{"formula": "Pd grown at 0.001 ML/s on Pd(100) held at 390 K", "xc": "PBE", "terrace diffusion barrier [eV]": 0.730}
{"formula": "ZrNBr", "sg": "R-3m", "case": "(0001) surface", "xc": "HSE06, with the vacuum from r²SCAN+rVV10", "ionization energy I from DFT-HSE06 [eV]": 6.80, "depth of the HSE06 conduction band edge below the vacuum level at the most stable surface [eV]": 4.41}